Calculated properties

Calculations on the recoil ejection of F from the surface of H-terminated Si(111) (initially one H per surface Si) with 0.9 H atoms per nm² replaced by F (topmost F, bonded to 1 surface Si atom, initial velocity along the outward normal, 1.15 nm² supercell, T = 0 K) with r2SCAN molecular dynamics (remark: not checked against measurements) yield an estimated kinetic energy remaining in the outward motion of F once free of the surface, given a recoil of 6.639 eV of 0.17 eV and an estimated kinetic energy remaining in the outward motion of F once free of the surface, given a recoil of 8.448 eV of 2.22 eV.

Calculations on the recoil ejection of F from the surface of tungsten (110) (clean starting surface, added fluorine coverage 1.2 nm⁻²) (topmost F, bonded to 2 W atoms of the slab, initial velocity along the outward normal, 0.85 nm² supercell, T = 0 K) with r2SCAN molecular dynamics (remark: not checked against measurements; the fragment may still share charge with the slab where its flight was stopped) yield an estimated kinetic energy remaining in the outward motion of F once free of the surface, given a recoil of 5.294 eV of 0.14 eV.

Calculations on the recoil ejection of F from the surface of fluorinated α-Al2O3(1-102), with 8.2 terminal F and 8.2 bridging F per nm² (momentum imparted along the outward normal to F lying 0.01 Å below the uppermost atom and held to the surface by 1 F-Al bond, 1.22 nm² surface cell at 0 K) with r2SCAN molecular dynamics (remark: not checked against measurements) yield an estimated kinetic energy remaining in the outward motion of F once free of the surface, given a recoil of 8.636 eV of 0.60 eV and an estimated kinetic energy remaining in the outward motion of F once free of the surface, given a recoil of 10.1 eV of 2.45 eV.